Calculations on Nb2 S5 Se1 Te2 W2 (space group Pm) with PET-OMat-S (machine-learned potential) (remark: doubtful: it includes the strain energy of another functional's geometry) yield a Nb$_2$W$_2$S$_5$Se$_3$–Nb$_2$W$_2$S$_5$Te$_3$ mixing energy (Pm endmembers as reference) of -1.936 meV per atom.